Simulation summary

[r2SCAN+rVV10] Fm-3m NdSe(100) on P21/m V2O5(001) (remark: this method failed a lab check: work of separation): work of separation = 2.70 J/m^2